DFT results

formula  case  method  ground-state Bader charge of Cu [e]  final-state Bader charge of Cu, including the core-hole charge [e]
bare Cu(111) slab  surface Cu atom (bonded to 9 Cu, and to Ru of the adsorbate; level with the adsorbate-free surface's top heavy atom) beside intact adsorbed RuCpEt(CO)2, adsorbed at an areal density of 1.14/nm²  r2SCAN on r2SCAN+rVV10 geometries  0.00  0.50